First-principles data

crystal & symmetry & case & functional & remark & result \\
\hline
CrFe2Rh3 & Cmmm & (010) surface, 5.6 Å film & PBEsol & doubtful & average nearest-neighbour interatomic distance 2.549 Å; z$_{max}$ − z$_{min}$ of the slab's atomic positions 3.735 Å; shortest interatomic distance 2.511 Å \\
GeI$_{2}$La$_{2}$ & R$\bar{3}$m & 2D sheet, 2-layer slab & rev-vdW-DF2 & - & electron affinity (EA) 4.63 eV \\